DFT results

1. Rh3PtAl4 in P4/mmm: DFT (r2SCAN) density of states N(E) averaged over approximately EF ± 0.2 eV 0.293 states/eV per atom